Computed values

| Compound | Space group | Theory | Remark | Magnetic moment [μB/atom] |
|---|---|---|---|---|
| Bi<sub>3</sub>SbTe<sub>6</sub> | R-3m, no. 166 | r2SCAN+rVV10 | - | 0.00 |
| AlCoFe<sub>4</sub>B<sub>2</sub> | I4/mcm, no. 140 | r2SCAN meta-GGA | - | 1.38 |
| TiMnSr<sub>2</sub>O<sub>6</sub> | Fm-3m, no. 225 | r2SCAN+U | - | 0.00 |
| SrAl2O4 | P21 | r2SCAN+rVV10 | - | 0.00 |
| Mn<sub>23</sub>CaF<sub>48</sub> | P1, no. 1 | r2SCAN+U | - | 0.07 |
| CoFe<sub>6</sub>Ge | R-3m, no. 166 | r2SCAN meta-GGA | - | 2.15 |
| SnAl<sub>31</sub> | Pm-3m, no. 221 | r2SCAN meta-GGA | - | 0.00 |
| AgPS | Pnma, no. 62 | r2SCAN+rVV10 | - | 0.00 |
| Pd5TlAs | P4/mmm | r2SCAN meta-GGA | - | 0.00 |
| Ti<sub>3</sub>Si<sub>4</sub> | Cmcm, no. 63 | r2SCAN meta-GGA | - | 0.00 |
| Nd5Bi3 | P63/mcm | r2SCAN+rVV10 | 4f moments left out | 0.00 |
| Si<sub>2</sub>BAs | R3m, no. 160 | r2SCAN meta-GGA | - | 0.00 |
| Ba<sub>4</sub>O<sub>3</sub> | R-3m, no. 166 | r2SCAN+rVV10 | - | 0.00 |
| TiTl<sub>2</sub>O<sub>3</sub> | Pnma, no. 62 | r2SCAN meta-GGA | - | 0.00 |
| W2O2(PO4)(P2O7) | P21/c | r2SCAN+U | - | 0.00 |
| ZnTiN2 | Pna21 | HSE06 hybrid DFT | - | 0.00 |